| Formula | System | Theory | Remark | C IAO charge (ground state) [e] |
|---|---|---|---|---|
| SiO2 on the polar faces of 4H-SiC | C atom (bonded to 4 Si at 1.79 to 1.86 Å; 2.5 Å from the defect's centre; 1.6 Å into the 4H-SiC from the interface at the Si face (0001) of 4H-SiC) at a C dangling bond (backed by three Si, a C adatom over a second-layer C) with N in place of the C (charge -1; spin moment 1 μB; 0.3 Å into the amorphous SiO2 from the interface at the Si face (0001) of 4H-SiC) in a stack | HSE06 | one small model of the interface; its carriers may lie in a trap of the stack's own; atoms move off their sites | -1.12 |